Compound	Theory	C33 [GPa]	C44 [GPa]	C66 [GPa]
hcp technetium	OFR2	581	126	133